Calculated properties

[PBEsol ΔSCF on r2SCAN+rVV10 geometries] α-cristobalite SiO2(101) with 4.9 single silanols per nm², C atom (in C10H24MoN3; bonded to N and 3 C; one of 2 alike) of the adsorbed product of the step O-H* + Mo(NtBu)2(NMe2)2 → O-Mo(NtBu)2(NMe2)* + HNMe2, coverage 0.61 per nm² (remark: its lab check passed, but had no case like this; the product may have lower forms): C 1s core-level binding energy (CLBE, from the surface's pre-adsorption vacuum level, aligned to one measured peak) = 291.31 eV
[PBEsol ΔSCF on r2SCAN+rVV10 geometries] Ru(0001) slab with an ordered (2×2) overlayer of O adatoms in threefold hcp positions (¼ monolayer), C atom (bonded to 2 H and 2 C; one of 2 alike) of intact adsorbed Ru(EtCp)2, adsorption density 0.99 nm⁻² (remark: its lab check passed, but had no case like this): C 1s BE (vs. EF, one-point calibration to experiment) = 284.86 eV
[PBEsol ΔSCF on r2SCAN+rVV10 geometries] Si3N4(0001) (β phase, NH2: 6.0 nm⁻², NH: 6.0 nm⁻²), C atom (in C3H9Si; bonded to 3 H and Si; one of 3 alike) of the adsorbed product of the step N-H* + SiMe3Cl → N-SiMe3* + HCl, adsorption density 0.67 nm⁻² (remark: its lab check passed, but had no case like this; the product may have lower forms): C 1s core-level binding energy (CLBE, from the surface's pre-adsorption vacuum level, aligned to one measured peak) = 288.47 eV
[PBEsol ΔSCF on r2SCAN+rVV10 geometries] pristine Ir(111), C atom (in CH3In; bonded to 3 H and In) of reacted InMe3 (split into CH3In (on Ir) and 2 × CH3 (on Ir)), adsorption density 0.98 nm⁻² (remark: its lab check passed, but had no case like this; other products may be lower; a charge-transfer final state, so the main line may lie higher): C 1s BE (vs. EF, one-point calibration to experiment) = 283.74 eV
[HSE06 ΔSCF on r2SCAN+rVV10 geometries] bare (100)-oriented silicon surface with asymmetric dimers in a primitive (2×2) pattern, C atom (bonded to 2 C and N) of intact adsorbed aniline, adsorption density 0.85 nm⁻² (remark: less sure, as electrons probably drifted into a level that the hole pulls down): C 1s core-level binding energy (CLBE, from the surface's pre-adsorption vacuum level, aligned to one measured peak) = 290.92 eV
[r2SCAN ΔSCF on r2SCAN+rVV10 geometries] pristine Mo(110), C atom (in C4H9S; bonded to 2 H and 2 C; the higher in binding energy of 2 such) of reacted BuSH (split into C4H9S (on Mo) and H (on Mo)), adsorption density 0.89 nm⁻² (remark: its lab check passed, but had no case like this; other products may be lower): C 1s BE (vs. EF, one-point calibration to experiment) = 285.04 eV
[PBEsol ΔSCF on r2SCAN+rVV10 geometries] bare RuAl(110), C atom (in C8H10O2Ru; bonded to O and Ru, and to 2 Ru and Al of the surface; one of 2 alike) of reacted tricarbonyl(2,3-dimethylbutadiene)ruthenium (split into C8H10O2Ru (on Al and Ru) and CO (on Ru)), coverage 1.00 per nm² (remark: its lab check passed, but had no case like this; other products may be lower): C 1s BE (vs. EF, one-point calibration to experiment) = 285.40 eV
[PBEsol ΔSCF on r2SCAN+rVV10 geometries] amine-functionalized monoclinic HfO2(001) bearing 3.8 bridging NH2 and 3.8 bridging OH groups per square nanometer, C atom (bonded to 3 H and C) of intact adsorbed EtSH, adsorption density 0.95 nm⁻² (remark: its lab check passed, but had no case like this; the surface is metastable, as it has a lower form): C 1s core-level binding energy (CLBE, from the surface's pre-adsorption vacuum level, aligned to one measured peak) = 290.15 eV